Calculated properties

Formula & Symmetry & Method & Remark & Energy of mixing from SrPd2Bi and SrPd2Sb in the Pmmn structure [meV/atom] \\
\hline
Sr2Pd4BiSb & C2/c & r²SCAN+SOC & doubtful: it includes the strain energy of another functional's geometry & -0.845 \\